LaAlPAs (P3m1) by DFT-PBEsol → formation enthalpy -0.52 eV per atom
hexagonal In2PBr (No. 187) by DFT-PBEsol → reciprocal of the direction-averaged inverse hole effective mass 0.896 m_e
tetragonal ZnGaAlSe4 (No. 82), at p = 1 GPa by DFT-PBEsol → lowest Γ-point phonon frequency excluding acoustic modes (imaginary reported as negative) 78.68 cm⁻¹, relative permittivity ε_r (electronic contribution, averaged over directions) 7.360, direction-averaged n(0) 2.713, birefringence Δn (n_e − n_o) 0.019
orthorhombic ordered In0.25Ga0.5Al0.25P (No. 38), biaxial ε_∥ = -3%, (100) plane by MACE-MPA-0 (machine-learned potential) → strain energy 19.21 meV atom⁻¹, ⟨σ_∥⟩ (tension positive) -4.572 GPa
hexagonal Ni8In3Bi (No. 187), at p = 3 GPa by SevenNet-0 (machine-learned potential) → average volume per atom 14.2 Å3/atom
rhombohedral Pb6ZnS7 (No. 166) by DFT (LDA) (remark: doubtful: it includes the strain energy of another functional's geometry) → formation enthalpy -0.58 eV per atom
ZrO2 (P42/nmc), -0.8% uniaxial strain along [100] by DFT-PBEsol → lattice parameter c 5.180 Å, mass per unit volume 6.161 g/cm³, mean NN distance 2.073 Å, shortest bond length from Zr to its first coordination sphere 2.069 Å, first-shell Zr bond distance (max.) 2.081 Å, avg. transverse strain ε_T 0.273 %; vs measured: unstrained ZrO2 (tetragonal, P42/nmc): a = 3.64, c = 5.27 Å (high-temperature form), density 6.1 g/cm³
Zn2GeO4 (I-42d) by DFT-PBEsol → mass per unit volume 5.254 g/cm³, mean NN distance 1.823 Å, lattice parameter a 7.137 Å, lattice parameter c 6.637 Å, mean distance between the germanium site and the 4 closest atoms 1.769 Å; vs measured: Zn2GeO4 (hexagonal, R-3): density 4.82 g/cm³
BiSbSeTe2, sheet, +0.8% uniaxial strain in its plane, at right angles to a shortest lattice vector by RPBE+D3 → strain energy 0.330 meV atom⁻¹, uniaxial membrane stress (negative in compression) 0.497 N/m
trigonal SrGaGeH (No. 156), (10-10)-plane biaxial strain: +2%, cell clamped out of plane by DFT-r2SCAN → strain energy 5.096 meV atom⁻¹, ⟨σ_∥⟩ (tension positive) 2.345 GPa
cubic FePb2TaO6 (No. 225) by PET-OMat-S (machine-learned potential) (remark: not the ground state) → lowest Γ-point phonon frequency excluding acoustic modes (imaginary reported as negative) -49.16 cm⁻¹
AlBN2 (P-6m2), at 1.5 GPa by PBE+D3(BJ) → reciprocal of the direction-averaged inverse hole effective mass 1.846 m_e
tetragonal ScPS4 (scandium thiophosphate) (No. 82) by DFT-PBEsol → m_e* 1.49 m_e
Al4P3As (Cm) by GLLB-SC → reciprocal of the direction-averaged inverse hole effective mass 0.366 m_e
tetragonal MnFeNi (No. 107), biaxial ε_∥ = -1.5%, (001) plane by MEAM (force field) → strain energy 3.088 meV atom⁻¹, ⟨σ_∥⟩ (tension positive) -2.888 GPa
trigonal ordered CoNiSi0.5Ge0.5 (No. 156) by MS2 → net spin moment 0.37 μB/atom
Cd2HgS3 (I-4m2) by Stillinger-Weber (force field) → lowest Γ-point phonon frequency excluding acoustic modes (imaginary reported as negative) 81.52 cm⁻¹
InSbSe2Te, sheet, on the lattice of BiSbSe2Te by optB86b-vdW (remark: doubtful) → ionization potential 5.85 eV
rhombohedral ordered In1.5Ga0.5O3 (No. 146), biaxial ε_∥ = -2.4%, (11-20) plane by PET-MAD-S 1.6 (machine-learned potential) → average volume per atom 11.5 Å3/atom
Mo4S3Se4Te (Pm), +1% uniaxial strain along [010], other dimensions held by PBE+D3(BJ) → mean NN distance 2.470 Å, shortest bond length from Se to its first coordination sphere 2.523 Å, first-shell Se bond distance (max.) 2.540 Å
rhombohedral ScAlO3 (scandium orthoaluminate) (No. 161) by DFT-PBE → θ_D from elastic constants 764.7 K
Al2TeS (Fmmm) by DFT (LDA) → electronic density of states near the Fermi level (within about 0.2 eV) 0.106 states/eV per atom
cubic HfO2 (Fm-3m) by GW (G0W0 from PBE) → calculated band gap 5.22 eV; vs measured: HfO2 (phase not stated): band gap 5.6 eV
cubic Cs2CdPbF6 (No. 225) by PBEsol+D3 → average volume per atom 19.6 Å3/atom